Simulation summary

HSE12s gives ScTiN [P-6m2] a lowest zone-center optical phonon frequency (negative if imaginary) of 102.6 cm^-1. PET-MAD-S 1.6 (machine-learned potential) predicts that LuIn2GaN4 [P3m1, trigonal] has a lowest zone-center optical phonon frequency (negative if imaginary) of 58.05 cm^-1, an average lattice thermal conductivity at room temperature of 34.23 W/m-K, a κ_lat ⊥ c at room temperature of 39.93 W/m-K, a lattice contribution to the c-axis thermal conductivity at room temperature of 22.83 W/m-K and a directionally averaged lattice thermal conductivity at room temperature without isotope scattering of 34.61 W/m-K. LDA gives Sn4PbSe5 [I4/m, tetragonal] (external pressure of 2 GPa) a lowest zone-center optical phonon frequency (negative if imaginary) of 36.57 cm^-1. PET-OMAD-S (machine-learned potential) gives PdNiGe [P4/nmm, tetragonal] (biaxial ε_∥ = +1.5%, (110) plane) a lowest zone-center optical phonon frequency (negative if imaginary) of 80.49 cm^-1. PBEsol predicts that TiZrSi2 [C2/m, monoclinic] has a lowest zone-center optical phonon frequency (negative if imaginary) of -85.35 cm^-1. r2SCAN+D3(BJ) predicts that ZrNb2TaS8 [P3m1, trigonal] has a lowest zone-center optical phonon frequency (negative if imaginary) of 14.35 cm^-1. r2SCAN predicts that Pb2CdS2Se [P-3m1] (at 3 GPa) has a lowest zone-center optical phonon frequency (negative if imaginary) of 52.88 cm^-1, an average lattice thermal conductivity at room temperature of 1.329 W/m-K, a κ_lat ⊥ c at room temperature of 1.251 W/m-K, a lattice contribution to the c-axis thermal conductivity at room temperature of 1.485 W/m-K and a directionally averaged lattice thermal conductivity at room temperature without isotope scattering of 1.331 W/m-K. PBEsol gives YTiZr [P3m1, trigonal] a lowest zone-center optical phonon frequency (negative if imaginary) of 55.18 cm^-1. PBEsol predicts that pyrochlore Lu2Ti2O7 (uniaxial strain ε = -1% along [001]) has a lowest zone-center optical phonon frequency (negative if imaginary) of -25.64 cm^-1, a mean high-frequency relative permittivity of 6.094, a polarization-averaged long-wavelength refractive index of 2.469 and a signed birefringence (n_ε − n_ω) of -0.011. PBEsol gives Ba2FeH6 [Fm-3m] a lowest zone-center optical phonon frequency (negative if imaginary) of 102.1 cm^-1. MACE-MPA-0 (machine-learned potential) gives PdCu2 [C2/m, monoclinic] a lowest zone-center optical phonon frequency (negative if imaginary) of 100.3 cm^-1. r2SCAN+D3(BJ) gives scheelite-type ScVO4 (biaxial ε_∥ = -0.75%, (001) plane) a lowest zone-center optical phonon frequency (negative if imaginary) of 181.9 cm^-1, a mean high-frequency relative permittivity of 5.546, a polarization-averaged long-wavelength refractive index of 2.355 and a signed birefringence (n_ε − n_ω) of -0.162. PET-MAD-S 1.6 (machine-learned potential) gives KLiZrF6 [P312, trigonal] a lowest zone-center optical phonon frequency (negative if imaginary) of 95.14 cm^-1. HSE06 gives CsCl2 [C2/m, monoclinic] (keeping the CsBr2 lattice) a lowest zone-center optical phonon frequency (negative if imaginary) of 24.92 cm^-1. PET-MAD-S 1.6+D3(BJ) (machine-learned potential) predicts that In2AlSb3 [P3m1, trigonal] (keeping the In2GaSb3 lattice) has a lowest zone-center optical phonon frequency (negative if imaginary) of 23.97 cm^-1. HSE06 gives BaSF [C2/m, monoclinic] a lowest zone-center optical phonon frequency (negative if imaginary) of 71.66 cm^-1.